| Formula | Symmetry | System | expt. | Functional | Remark | Result |
|---|---|---|---|---|---|---|
| germanium(II) chloride (GeCl2) | P2_12_12_1 | - | - | rVV10 | - | computed minimum direct band gap 2.590 eV |
| SrAuCuGe2 | I-4m2 | - | - | HSE06 | without LO-TO splitting | maximum zone-center phonon frequency (no LO-TO splitting) 222 cm^-1 |
| GaAl5PAs5 | P3m1 | +1.2% biaxial strain parallel to (0001) | - | DD-r²SCANH | - | computed Eg 2.19 eV |
| WNb3Si3Ge | Pm | - | - | PBEsol | without LO-TO splitting | maximum zone-center phonon frequency (no LO-TO splitting) 429 cm^-1 |
| TaVN2 | Pmn2_1 | - | - | HSE06 | doubtful: it includes the strain energy of another functional's geometry | formation energy per atom -0.79 eV per atom |
| Pb2Ti3O8 | C2/m | - | - | PBEsol | - | S-wave velocity of the polycrystalline material 2.499 km/s; elastic-constant Debye temperature TD 349.5 K |
| TaRh2 | Cmmm | -1.6% biaxial strain parallel to (001) | - | HSEsol+SOC | - | atomic volume 14.2 Å^3/atom |
| VWCN | Amm2 | fixed NbWCN cell | - | r2SCAN | - | ⟨dNN⟩ 2.203 angstrom; mean distance d_avg of the 6 nearest atoms from the V site 2.227 angstrom |
| RbYSeTe | R3m | - | - | PBEsol | - | formation energy per atom -1.56 eV per atom |
| InGa4P2Sb3 | R3m | under 2 GPa | - | r2SCAN | - | N(E) within ~0.2 eV of EF 0.027 states/eV per atom |
| Ba2La2InGa3Al4 | I4mm | - | - | PBEsol | without LO-TO splitting | maximum zone-center phonon frequency (no LO-TO splitting) 265 cm^-1 |
| HfTaTi2N4 | Cmmm | - | - | TM | - | formation energy per atom -1.65 eV per atom |
| Ti2GeAsTe2 | P-4m2 | fixed Ti2SiAsTe2 cell | - | rVV10 | - | lowest zone-center optical phonon frequency (negative if imaginary) 65.04 cm^-1 |
| Ge2O | P-3m1 | - | - | r2SCAN | - | N(E) within ~0.2 eV of EF 0.319 states/eV per atom; mean Fermi velocity ⟨vF⟩ 10.35 10⁵ m/s |
| epsilon-Bi2O3 | Pccn | +3% biaxial strain in the (100) plane, other dimensions held | unstrained Bi2O3 (monoclinic, P21/c): refractive index 2.45 (at 589 nm, only one index listed) | r2SCAN | - | lowest zone-center optical phonon frequency (negative if imaginary) 21.52 cm^-1; average high-frequency dielectric constant 4.889; direction-averaged n(0) 2.211 |
| BaPtZn | P-6m2 | - | - | PET-MAD-S 1.6 (machine-learned potential) | - | isotropic shear modulus μ (Hill approximation) 20.79 GPa; Hill-averaged Young's modulus 55.47 GPa; elastic constant C11 99.31 GPa; elastic constant C12 58.46 GPa; elastic constant C13 34.98 GPa; elastic constant C33 66.58 GPa |
| CdTlN3O6 | R3 | - | - | B3PW91 | - | computed Eg 4.12 eV |
| MnCoPtNi | Pmmm | - | - | MACE-MPA-0 (machine-learned potential) | without LO-TO splitting | maximum zone-center phonon frequency (no LO-TO splitting) 245 cm^-1 |
| Ag3LuBr6 | R3 | - | - | LDA | doubtful | mh* (harmonic average over directions) 1.856 m_0 |
| BaIr2Sb2 | I4/mmm | - | - | TM | - | N(E) within ~0.2 eV of EF 0.540 states/eV per atom |
| LiScAlBiO6 | R3 | uniaxial [1-100] strain of +1.5% | - | LDA | - | computed Eg 1.30 eV |
| GaAl2BN4 | I-42m | - | - | r2SCAN | - | mh* (harmonic average over directions) 0.613 m_0 |
| Sn4SeTe3 | P4/mmm | - | - | PBEsol | - | computed Eg 0.00 eV |
| Ni3In2Ag | P6/mmm | - | - | r²SCAN+SOC | - | atomic volume 16.7 Å^3/atom |